Computed values

We ran transition-state theory on r²SCAN+rVV10 on the reaction Mo(PhEt)2 → Mo(PhEt)* + PhEt (Mo(PhEt)2 = bis(ethylbenzene)molybdenum) on amorphous HfO2 with no terminating surface groups (1.19 nm² supercell, gas pressure 10 Pa) (remark: this method missed its lab check on sticking probabilities; a higher saddle may lie on the way; a lower path may exist; an unconfirmed saddle; an upper limit; crowded by its periodic images; one patch of a glass that a learned potential made) and found that its log10 of the net rate per site in s⁻¹, ignoring competing reactions (150 °C) is -7.8, its log10 of the net rate per site in s⁻¹, ignoring competing reactions (250 °C) is -4.4, its log10 of the net rate per site in s⁻¹, ignoring competing reactions (350 °C) is -3.9 and its log10 of the net rate per site in s⁻¹, ignoring competing reactions (450 °C) is -3.6.